When Mn5ZnGa4 (P4/mmm) is calculated with PET-OMat-S (machine-learned potential), the elastic stiffness constant C44 is 82.18 GPa, the isotropic Poisson ratio (VRH) is 0.220, the longitudinal wave speed cL in a polycrystal is 4.808 km/s, the isotropic aggregate VS is 2.879 km/s and the elastic Debye temperature θD is 398.1 K.